DFT results

Compound & Symmetry & Case & Method & Remark & Result & observed \\
\hline
rubidium tetrathioarsenate & I-43m & - & r2SCAN+D3(BJ)-ATM & - & harmonic mean of the directional hole effective masses 1.857 mₑ & - \\
beta-GaS & P63/mmc & +2.25% shear strain between [11-20] and [1-100] & rev-vdW-DF2 & - & harmonic mean of the directional hole effective masses 0.379 mₑ; E(ε) − E(0) 1.413 meV per atom; σ_shear 0.936 GPa & - \\
boron triiodide & P63/m & at 6 gigapascals & rev-vdW-DF2 & - & harmonic mean of the directional hole effective masses 0.555 mₑ & - \\
BAl3P2As2 & Cmm2 & - & r2SCAN & - & harmonic mean of the directional hole effective masses 0.332 mₑ & - \\
InBiV2O8 & I-4 & - & PBEsol & - & harmonic mean of the directional hole effective masses 2.395 mₑ & - \\
yttrium titanium tantalate & P-31c & - & r2SCAN & doubtful & harmonic mean of the directional hole effective masses 1.829 mₑ & - \\
Cs2SCl2Br4 & I4/mmm & - & r2SCAN & doubtful & harmonic mean of the directional hole effective masses 1.108 mₑ & - \\
orthorhombic tin selenide & Pnma & - & rev-vdW-DF2 & - & harmonic mean of the directional hole effective masses 0.266 mₑ & hole mass 0.15 m_e (orthorhombic, density-of-states) \\
MgSn2Se3 & Immm & - & r2SCAN & doubtful: the gap is so narrow that the bands may be inverted & harmonic mean of the directional hole effective masses 0.184 mₑ & - \\
ordered WSe0.25Te1.75 & Pm & uniaxial strain ε = +0.8% along [100] & r2SCAN+rVV10 & doubtful & harmonic mean of the directional hole effective masses 1.212 mₑ & - \\
Sr2AgO2Br & R-3m & - & PBEsol & doubtful & harmonic mean of the directional hole effective masses 5.089 mₑ & - \\
In2GaSe2S & P3m1 & at 1 GPa & r2SCAN+D3(BJ) & - & harmonic mean of the directional hole effective masses 0.264 mₑ & - \\
Pb4CdS5 & I4 & - & r2SCAN & - & harmonic mean of the directional hole effective masses 0.362 mₑ & - \\
ordered Mg0.6Hg0.4Se & I-4m2 & - & PBEsol & - & harmonic mean of the directional hole effective masses 0.268 mₑ; modulus of rigidity (Hill average) 14.62 GPa; Young's modulus (Voigt–Reuss–Hill average) 39.90 GPa; C11 74.45 GPa; C12 31.25 GPa & - \\
lanthanum oxide & Pnma & - & TASK & - & harmonic mean of the directional hole effective masses 2.521 mₑ & - \\
NaCuS & P63/mmc & - & BLYP & - & harmonic mean of the directional hole effective masses 0.271 mₑ & - \\